First-principles data

crystal, symmetry, functional, directional harmonic mean hole mass ⟨1/mh*⟩⁻¹ [m_e]
Li2CdSnTe4, I-4, rVV10, 0.348